DFT results

rev-vdW-DF2 run on O interstitial within a freestanding 2H-WSe2 monolayer finished: most stable charge with Fermi level in mid gap = 0.00 e
HSE06 run on missing W atom in an unsupported single layer of 2H-WS2 under an in-plane biaxial tensile strain of 4% finished: most stable charge with Fermi level in mid gap = 0.00 e, highest stable charge = 0.00 e, lowest stable charge = -1 e